[r2SCAN+rVV10] BiRhSe (210) surface [P213]: surface energy σ = 1.11 J/m²
[r2SCAN+rVV10] Sr4Sb2Se [I-42d], (100) surface: surface energy σ = 0.64 J/m²
[r2SCAN meta-GGA] Sr3Mg2CdZn3Sb6 [Pnma], (102) surface: surface energy σ = 0.49 J/m²
[r2SCAN meta-GGA] germanium ditelluride (101) surface [I41/acd] (remark: perhaps lowered by a distortion): surface energy σ = 0.22 J/m²